We ran SevenNet-0 (machine-learned potential) on a neutral Co-on-Fe antisite in MnFeCo₃Ni₃ (space group R3̄m) (32-atom simulation cell, with respect to the elemental phases) and found that its formation energy is 0.28 eV.
When ordered W₀.₅Mo₀.₅O₃ (space group Pm) is calculated with PBE (remark: doubtful), the electron effective mass m* is 0.75 m0.
When a neutral missing W atom (next to 8 W) in NbW₄ (space group I4/mmm) (25-atom supercell) is calculated with SCAN, the mean density of states in a window of roughly ±0.4 eV centred on E_F is 0.542 states/eV per atom.
When a (110) film of MgO (t ≈ 12 Å, outermost Mg atoms replaced with Cu) is calculated with PBEsol, the mean density of states in a window of roughly ±0.2 eV centred on E_F is 0.369 states/eV per atom, the spin polarisation in the vicinity of the Fermi level is -35.12 % and the maximum local spin moment is 0.350 μB.
When ordered Mo₀.₅W₀.₅Si₂ (space group P4/nmm) is calculated with PBE (remark: without LO-TO splitting), the highest-frequency Γ mode without LO–TO splitting is 436 cm⁻¹.
When IrPtAg₂ (space group Pmm2) is calculated with r2SCAN, the spin polarisation in the vicinity of the Fermi level is -10.09 % and the maximum local spin moment is 0.333 μB.
When a sheet of ordered GaTe₀.₅Se₀.₅ (space group R3m) (layer count 3) is calculated with PBEsol+D3 (remark: doubtful), the ionization potential (IP) is 5.24 eV.
We ran PBE on the Sb₂InP₃ (112̄0) surface (space group P6̄m2) (t_film = 9.3 Å) and found that its average distance from each atom to its closest neighbor is 2.505 angstrom, its distance between the top and bottom atomic planes of the slab is 7.073 angstrom and its shortest interatomic contact is 2.290 angstrom.
When the Lu (0001) surface (space group P6₃/mmc) (t_film = 16.4 Å) is calculated with r2SCAN, the mean density of states in a window of roughly ±0.2 eV centred on E_F is 2.095 states/eV per atom.
When a sheet of Ge₂CO₂ (space group I4̄m2) (layer count 2) is calculated with LDA (remark: doubtful), the harmonic average of the effective mass of holes over crystal directions is 0.561 m0.
We ran PBE on a neutral missing O atom in IrO₂ (space group P4₂/mnm) (24-atom supercell) and found that its mean radial shift ⟨Δr⟩ of the defect's first neighbours (negative if inward) is -0.132 angstrom and its maximum atomic displacement in the host lattice is 0.210 angstrom.
We ran r2SCAN on a neutral missing Nb atom (site 1 of 3) in NbSiC₂ (space group P3m1) (48-atom simulation cell, with respect to the elemental phases) (remark: doubtful: it includes the strain energy of another functional's geometry) and found that its formation energy is 4.05 eV.
When the 4H-Ge (0001) surface (13.4 Å layer with hydrogen surface passivation) is calculated with PET-MAD-S 1.6 (machine-learned potential), the E_surf with the bulk solid and H₂ molecules as reference states is 0.345 J m⁻².
When a Sb-on-Te substitution (next to 1 Cd and 3 Hg) in Be₂Cd₂HgTe₅ (space group Cm) (1-in-15 replacement) is calculated with r2SCAN (remark: doubtful: the moment doesn't fit the electron count, so bands are partly filled on this k-mesh), the total spin magnetic moment of the cell is 0.548 μB and the maximum local spin moment is 0.070 μB.
When a sheet of 3R-MoTe₂ (layer count 3) is calculated with rev-vdW-DF2, the average distance from each atom to its closest neighbor is 2.737 angstrom, the thickness excluding van der Waals radii is 17.71 angstrom and the average spacing between adjacent layers is 7.044 angstrom.
When a sheet of WTeS (space group C2/m) (2 layers) is calculated with PBE+D3(BJ), the electron effective mass m* is 0.55 m0.